2-atom indium cluster supported on bare β-Si3N4(0001), lowest-energy structure found, unreacted with the surface; r²SCAN+rVV10 (remark: this method missed its lab check; the surface is metastable, as it has a lower form); −E_form per atom of the adsorbed cluster, relative to isolated adatoms (positive = stable): 0.33 eV; E_(N−1) + E_1 − E_N (adsorbed clusters and isolated adatom): 0.66 eV; per-atom atomization energy of the supported cluster, to free atoms and the bare surface: 3.43 eV
a-InGaZnO (In:Ga:Zn = 1:1:4), O atom (bonded to 2 Ga and 1 Zn; 3.71 Å from the defect) at interstitial H (charge +1; as a hydroxyl; nearest metals Zn at 2.4 Å, Ga at 2.4 Å, Zn at 2.6 Å, In at 2.7 Å and Ga at 3.3 Å); r2SCAN meta-GGA (remark: such values missed their lab check; a learned potential made the glass; includes a lasting rearrangement of the glass); C_Q(¹⁷O): 5.92 MHz; quadrupole asymmetry parameter η: 0.13
freestanding HfO2 membrane with (100) faces and 6 cation layers, derived from the polar oIII polymorph (Pca2_1), polar axis c, 1×2 cell, bare, doped with 1 N for O and 1 F for O per 51 Å² cell, dopants in the outermost cation layer; PBEsol on r²SCAN+rVV10 geometries (remark: not checked against measurements); N dopant solution energy vs. HF and NH3 taken in and H2O expelled: 0.979 eV per N; change in vacuum-level discontinuity on dopant incorporation (surface near the dopants minus remote surface): -0.46 eV
adsorbate-free Ti (0001) facet, C atom (in C4MoO4; bonded to O and Mo, and to 3 Ti of the surface; one of 3 alike) of reacted Mo(CO)6 (split into C4MoO4 (on Ti), C (on Ti), O (on Ti) and CO (on Ti)), surface coverage 0.84 nm⁻²; r²SCAN on r²SCAN+rVV10 geometries (remark: other products may be lower); ground-state q_Bader(C): -0.54 e; q_Bader(C) with the core hole (hole charge included): -0.85 e; extra electrons in the adsorbate's Bader volumes with the core hole relative to the ground state (overestimate of charge transfer): 0.95; range (max − min) of C 1s shifts over like atoms in the initial-state approximation: 0.50 eV
α-cristobalite SiO2(101) surface with 4.9 single silanol groups per nm², surface O atom (bonded to Si, and to Ni of the adsorbate; accepting an H bond from O; level with the adsorbate-free surface's top heavy atom) beside the adsorbed product of the step O-H* + Ni(iPr-amd)2 → O-Ni(iPr-amd)* + HiPr-amd (iPr-amd = N,N'-diisopropylacetamidinato), surface coverage 0.61 nm⁻²; HSE06 ΔSCF on r²SCAN+rVV10 geometries (remark: its lab check passed, but had no case like this; the product may have lower forms); O 1s BE (vs. E_vac of the adsorbate-free surface, one-point calibration to experiment): 536.23 eV; oxygen 1s core-electron binding energy shift (ΔCEBE) from the same level in the substrate: -1.72 eV
bare (001) surface of C54-TiSi2, Ti atom (bonded to 4 N, and to 2 Si of the surface) of intact adsorbed Ti(NMe2)4, surface coverage 0.64 nm⁻²; r²SCAN ΔSCF on r²SCAN+rVV10 geometries (remark: its lab check passed, but had no case like this; the thin slab distorts; the surface is metastable, as it has a lower form; partly dissociated, with a bond stretched by over 18%; its calibration, in a metal, may not carry over; less sure for a transition metal in a compound); Ti 2p3/2 core-level binding energy relative to E_F (calibrated against one experimental peak): 455.06 eV
RhAl (CsCl prototype), Σ3 (111)[1-10] symmetric tilt grain boundary, Sn on Rh site, 0.61 nm² per solute atom; RPBE (remark: not checked against measurements; the fracture surfaces are metastable); Rice-Wang change in work of separation per solute atom, solute left in its as-cleaved position (negative if embrittling): -2.19 eV
AlN in F-43m, pure shear stress on the (111) plane in the [-1-12] direction; r2SCAN meta-GGA (remark: past the first instability in r2SCAN); change in volume when sheared to 42% strain: -4.4 %